TiRuPtSi$_{2}$ (I$\bar{4}$m2) by r2SCAN -> enthalpy of formation -0.7 eV atom⁻¹
ZrCu2Zn (Fm-3m) by r2SCAN+rVV10 -> enthalpy of formation -0.2 eV atom⁻¹
SrAg$_{2}$Ge$_{2}$ (I4/mmm) by LDA -> enthalpy of formation -0.4 eV atom⁻¹
ε-ZrH$_{2}$ by PBEsol -> enthalpy of formation -0.7 eV atom⁻¹ [experimental value: formation enthalpy = -169 kJ/mol (single crystal, 298 K)]